Computed values

Q: What does MACE-MPA-0+D3(BJ) (machine-learned potential) give for CaHfN2 (space group I-42d) (remark: doubtful: it relaxed to a cell whose proportions differ from the given one's by over 8%; without LO-TO splitting)?
A: The highest zone-center phonon frequency is 689 cm-1.

Task: estimate the r2SCAN+rVV10 result for PbSSeZn (space group P$\bar{6}$m2) (remark: without LO-TO splitting).
Answer: highest zone-center phonon frequency 248 cm-1

Q: What does PBEsol give for PdNiInSn (space group F-43m) (remark: without LO-TO splitting)?
A: The highest zone-center phonon frequency is 147 cm-1.

Task: estimate the PBEsol result for Fe$_{2}$TaZr (space group P4/mmm) (using the ZrTaRu$_{2}$ cell parameters) (remark: without LO-TO splitting).
Answer: highest zone-center phonon frequency 193 cm-1

Q: What does SevenNet-0 (machine-learned potential) give for BaRh$_{2}$Zn$_{3}$ (space group P6/mmm) (remark: doubtful: it relaxed to a cell whose proportions differ from the given one's by over 8%; without LO-TO splitting)?
A: The highest zone-center phonon frequency is 187 cm-1.

Q: What does r2SCAN give for CoPt3Al4 (space group R3) (at 3 GPa) (remark: without LO-TO splitting)?
A: The highest zone-center phonon frequency is 382 cm-1.

Task: estimate the HSEsol result for AsTaY (space group I4/mmm) (+2.25% biaxial strain in (001), no Poisson relaxation) (remark: without LO-TO splitting).
Answer: highest zone-center phonon frequency 212 cm-1

Q: What does HSE06 give for ZrTi2ZnIn2 (space group I4/mmm) (remark: without LO-TO splitting)?
A: The highest zone-center phonon frequency is 259 cm-1.

Q: What does r2SCAN give for stannite-type Cu$_{2}$GeSe$_{4}$Zn (remark: without LO-TO splitting)?
A: The highest zone-center phonon frequency is 265 cm-1.

Q: What does PET-OMat-S (machine-learned potential) give for B$_{2}$GaInN$_{4}$ (space group I$\bar{4}$2m) (remark: without LO-TO splitting)?
A: The highest zone-center phonon frequency is 895 cm-1.

Task: estimate the r2SCAN result for Cs$_{3}$KSe$_{2}$ (space group P$\bar{4}$m2) (remark: without LO-TO splitting).
Answer: highest zone-center phonon frequency 107 cm-1

Q: What does PBEsol give for Cd$_{2}$Se$_{3}$TeZn$_{2}$ (space group Pm) (sheared by +4.5% between the [001] and [010] axes) (remark: without LO-TO splitting)?
A: The highest zone-center phonon frequency is 209 cm-1.

Task: estimate the BEEF-vdW result for AtTe (space group P$\bar{1}$) (remark: doubtful: it relaxed to a cell whose proportions differ from the given one's by over 8%; without LO-TO splitting).
Answer: highest zone-center phonon frequency 162 cm-1

Q: What does MACE-MPA-0 (machine-learned potential) give for Ag$_{2}$O$_{7}$P$_{2}$ (space group C2/m) (sheared by +3.38% between the [001] and [010] axes) (remark: without LO-TO splitting)?
A: The highest zone-center phonon frequency is 988 cm-1.

Task: estimate the HSE06 result for B$_{2}$MgS$_{3}$Se (space group Cm) (biaxial ε$_{∥}$ = +0.75%, (100) plane) (remark: without LO-TO splitting).
Answer: highest zone-center phonon frequency 798 cm-1

Task: estimate the HSE12 result for L12 Ni3Sn (space group Pm-3m) (-1.5% biaxial strain in the (001) plane) (remark: without LO-TO splitting).
Answer: highest zone-center phonon frequency 271 cm-1